Simulation summary

A nearest-neighbor Pt_Si–O_i pair in diamond cubic Si (Fd-3m) (charge +1, spin 1/2, about Cs symmetry, nucleus: Si with 4 Si at 2.35 to 2.36 Å, 5.84 Å from the atom with the most spin, mean of 2 alike) was studied in HSE (remark: probably depends on the cell's size; the isotropic part lacks core polarization), where its ²⁹Si A-tensor principal component of least magnitude equals -5.65 MHz, its ²⁹Si A-tensor principal component of second-largest magnitude equals -6.03 MHz and its largest-magnitude principal value of the ²⁹Si hyperfine tensor equals -15.9 MHz.